Computed values

| Compound | Space group | Case | Theory | Remark | Surface energy [J/m2] |
|---|---|---|---|---|---|
| monoclinic PdPtAs4 | P2_1/c, no. 14 | (001)-oriented surface, 9.0 Å film | optB88-vdW | doubtful: it includes the strain energy of another functional's geometry | 1.14 |
| rhombohedral BaHfAs2 | R-3m, no. 166 | (11-20)-oriented surface, 6.0 Å film | r2SCAN+SOC | doubtful: it includes the strain energy of another functional's geometry | 0.93 |
| orthorhombic sodium ozonide (NaO3) | Imm2, no. 44 | (100)-oriented surface, 9.3 Å film | PBEsol | doubtful: the cells may differ in a second way, such as a distortion that only some of them made, so their differences needn't come from the stated change | 0.22 |
| orthorhombic discandium trisulfide (Sc2S3) | Fddd, no. 70 | (010)-oriented surface, 5.1 Å film | LDA | doubtful: it includes the strain energy of another functional's geometry | 0.68 |
| orthorhombic Ta2Pd | Fmmm, no. 69 | (110)-oriented surface, 13.8 Å film | r2SCAN+SOC | doubtful: it includes the strain energy of another functional's geometry | 2.62 |
| orthorhombic MgHgZnS3 | Imm2, no. 44 | (010)-oriented surface, 8.0 Å film | PBEsol | - | 0.43 |
| PtPd3Ag2 | P21/m | (001) surface, 8.4 Å film | PET-OMat-S (machine-learned potential) | - | 1.23 |
| orthorhombic Sr2Ir2CuSi3 | Amm2, no. 38 | (010)-oriented surface, 8.4 Å film | PBEsol | - | 1.39 |